Calculations on Ga2S5 [C2/m] with r2SCAN+D3(BJ) yield an average volume per atom of 21.3 Å3/atom.

With MACE-MPA-0 (machine-learned potential), we obtain for AuIn [Pnma] a lowest ω_opt(Γ) (< 0 if imaginary) of 31.77 cm⁻¹.